When the short-circuited Ru/wz-Al$_{0.67}$Sc$_{0.33}$N/Ru heterostructure with all layers (0001)-oriented (8 cation planes thick, ordered alloy with zigzag chains of the rarer cation, hcp Ru strained to fit the film, abrupt single-domain model, with 1/3 N added for each outermost cation at its top interface, polarized toward the top interface) is calculated with RPBE on r2SCAN+rVV10 geometries (remark: the same calculation in HSE06 missed its lab check), the electron barrier (interface that the polarization points away from) is 1.22 eV, the electron barrier (interface that the polarization points toward) is 1.70 eV, the hole barrier (interface that the polarization points away from) is 1.76 eV and the hole barrier (interface that the polarization points toward) is 1.28 eV.
We ran r2SCAN+rVV10 on a SrRuO$_3$/t-PbTiO$_3$ (P4mm)/SrRuO$_3$ (001) junction with RuO$_2$-terminated electrodes at zero bias (short circuit) (17-cation-plane film, PbO termination, cubic perovskite SrRuO$_3$ electrodes coherently strained to the film, sharp single-domain model, top terminal cation plane fully Ca-substituted, polarization pointing up, toward the top interface) (remark: the same calculation in HSE06 missed its lab check; sensitive to spin; a band edge is near the Fermi level in r2SCAN+rVV10, so carriers may spill into the film) and found that its electron barrier (interface that the polarization points away from) is 1.30 eV, its electron barrier (interface that the polarization points toward) is 0.00 eV, its hole barrier (interface that the polarization points away from) is 0.66 eV and its hole barrier (interface that the polarization points toward) is 1.96 eV.
We ran spin-polarized r2SCAN+rVV10 on geometries relaxed without spin on a shorted capacitor of polar (Pca21) Hf0.5Zr0.5O2 (001) between Ti-ended TiN(111) electrodes (8 cation planes thick, ordered alloy, rock-salt TiN strained to fit the film, abrupt single-domain model, polarization counted from cubic fluorite, with 1/2 N added for each outermost cation at its top interface, polarized away from the top interface) (remark: the same calculation in HSE06 missed its lab check; the film became distorted at an interface) and found that its electron barrier (interface that the polarization points toward) is 0.37 eV.
When a short-circuited metal-insulator-metal stack (metal: Mo(110), insulator: wurtzite Al$_{0.67}$Sc$_{0.33}$N(0001)) (8 cation planes thick, ordered alloy with zigzag chains of the rarer cation, bcc Mo strained to fit the film, abrupt single-domain model, with 1/3 N added for each outermost cation at its top interface, polarized away from the top interface) is calculated with r2SCAN+rVV10 (remark: the same calculation in HSE06 missed its lab check; an electrode reconstructed), the electron barrier (interface that the polarization points away from) is 1.18 eV, the electron barrier (interface that the polarization points toward) is 1.42 eV, the hole barrier (interface that the polarization points away from) is 2.14 eV and the hole barrier (interface that the polarization points toward) is 1.90 eV.
When a short-circuited TaN(111)/Hf$_{0.5}$Zr$_{0.5}$O$_2$(001)/TaN(111) capacitor with a polar Pca2_1 film and Ta-terminated electrodes (ordered alloy slab spanning 8 cation planes, NaCl-structure TaN constrained to the film's in-plane lattice, one domain, abrupt interfaces, 1/2 extra nitrogen per outermost cation at the top interface, P referenced to cubic fluorite and pointing away from that interface) is calculated with PBEsol with a finer k-mesh on r2SCAN+rVV10 geometries (remark: the same calculation in HSE06 missed its lab check; an electrode reconstructed), the electron barrier (interface that the polarization points away from) is 0.87 eV, the electron barrier (interface that the polarization points toward) is 1.58 eV, the hole barrier (interface that the polarization points away from) is 3.19 eV and the hole barrier (interface that the polarization points toward) is 2.48 eV.
We ran RPBE on r2SCAN+rVV10 geometries on a shorted capacitor of polar (Pca21) Hf0.5Zr0.5O2 (111) between Pt(111) electrodes (6 cation planes thick, ordered alloy, fcc Pt strained to fit the film, abrupt single-domain model, polarization counted from cubic fluorite, with Y in place of all the outermost cations and 1/2 O removed for each outermost cation at its top interface, polarized away from the top interface) (remark: the same calculation in HSE06 missed its lab check) and found that its electron barrier (interface that the polarization points away from) is 3.09 eV, its electron barrier (interface that the polarization points toward) is 2.18 eV, its hole barrier (interface that the polarization points away from) is 1.03 eV and its hole barrier (interface that the polarization points toward) is 1.93 eV.
When a short-circuited IrO$_2$(100)/Hf$_{0.5}$Zr$_{0.5}$O$_2$(001)/IrO$_2$(100) capacitor with a polar Pca2_1 film and O-terminated electrodes (8 cation planes thick, ordered alloy, rutile IrO2 strained to fit the film, abrupt single-domain model, polarization counted from cubic fluorite, with 1/2 O added for each outermost cation at its top interface, polarized toward the top interface) is calculated with r2SCAN+rVV10 (remark: the same calculation in HSE06 missed its lab check; an electrode reconstructed), the electron barrier (interface that the polarization points away from) is 3.73 eV, the electron barrier (interface that the polarization points toward) is 4.45 eV, the hole barrier (interface that the polarization points away from) is 0.92 eV and the hole barrier (interface that the polarization points toward) is 0.21 eV.
When a shorted capacitor of polar (Pca21) HfO2 (001) between N-ended TiN(111) electrodes (8 cation planes thick, rock-salt TiN strained to fit the film, abrupt single-domain model, polarization counted from cubic fluorite) is calculated with TASK on r2SCAN+rVV10 geometries (remark: the same calculation in HSE06 missed its lab check; an electrode reconstructed), the electron barrier (interface that the polarization points away from) is 3.45 eV, the electron barrier (interface that the polarization points toward) is 5.49 eV, the hole barrier (interface that the polarization points away from) is 2.50 eV and the hole barrier (interface that the polarization points toward) is 0.46 eV.